Calculations on Au1 Ba1 Bi2 Pd1 in P21/m, monoclinic with r2SCAN+rVV10 yield a perceptual lightness L* of 74, an a* (CIELAB colour) of -1, a CIELAB b* of 0.00 and a metric chroma C*ab of 1.
With r²SCAN, we obtain for Pd1 Si2 Sr2 in C2/m, monoclinic a perceptual lightness L* of 72, an a* (CIELAB colour) of -2, a CIELAB b* of 5 and a metric chroma C*ab of 6.
With r2SCAN+rVV10, we obtain for Ni2CoS6 in C2/m a perceptual lightness L* of 74, an a* (CIELAB colour) of 2, a CIELAB b* of 0.00 and a metric chroma C*ab of 2.
With r²SCAN, we obtain for Ho1 P2 Ru2 in I4/mmm, tetragonal a perceptual lightness L* of 73, an a* (CIELAB colour) of 1, a CIELAB b* of 5 and a metric chroma C*ab of 5.
With r²SCAN, we obtain for Al10 La1 Pd2 in Fmmm, orthorhombic a perceptual lightness L* of 88, an a* (CIELAB colour) of 0.00, a CIELAB b* of 2 and a metric chroma C*ab of 2.
With r²SCAN, we obtain for Ag1 Ca2 Ga1 in Amm2, orthorhombic a perceptual lightness L* of 79, an a* (CIELAB colour) of 2, a CIELAB b* of 1 and a metric chroma C*ab of 2.
With r²SCAN, we obtain for KHg2-type SrAl2 a perceptual lightness L* of 82, an a* (CIELAB colour) of -2, a CIELAB b* of 1 and a metric chroma C*ab of 2.
With r²SCAN, we obtain for Ga6 Pd5 in Immm, orthorhombic a perceptual lightness L* of 81, an a* (CIELAB colour) of 0.00, a CIELAB b* of 6 and a metric chroma C*ab of 6.
With r²SCAN, we obtain for ordered Sr0.5Ca0.5PtGa in P-3m1, trigonal a perceptual lightness L* of 79, an a* (CIELAB colour) of -1, a CIELAB b* of 1 and a metric chroma C*ab of 2.
With r²SCAN, we obtain for Ba1 Ni5 Si3 in Cmcm, orthorhombic a perceptual lightness L* of 79, an a* (CIELAB colour) of 2, a CIELAB b* of 4 and a metric chroma C*ab of 5.
Calculations on Bi1 La1 Se1 in P4/nmm, tetragonal with r2SCAN+rVV10 yield a perceptual lightness L* of 69, an a* (CIELAB colour) of 0.00, a CIELAB b* of 6 and a metric chroma C*ab of 6.
Calculations on Mg6GaO8 in Fm-3m with r²SCAN yield a perceptual lightness L* of 19, an a* (CIELAB colour) of 8, a CIELAB b* of -1 and a metric chroma C*ab of 8.
Calculations on C1 Ga1 Hf2 in R3m, rhombohedral with r²SCAN yield a perceptual lightness L* of 72, an a* (CIELAB colour) of 4, a CIELAB b* of 3 and a metric chroma C*ab of 5.
Calculations on Au3 Nb10 Rh1 Ta2 in Pmmm, orthorhombic with r²SCAN yield a perceptual lightness L* of 84, an a* (CIELAB colour) of 0.00, a CIELAB b* of -1 and a metric chroma C*ab of 1.
With r²SCAN, we obtain for FeCo5Ga4 in P4/mmm a perceptual lightness L* of 77, an a* (CIELAB colour) of -2, a CIELAB b* of 1 and a metric chroma C*ab of 2.
Calculations on In3 Sr2 in Fdd2, orthorhombic with r²SCAN yield a perceptual lightness L* of 83, an a* (CIELAB colour) of 0.00, a CIELAB b* of 10 and a metric chroma C*ab of 10.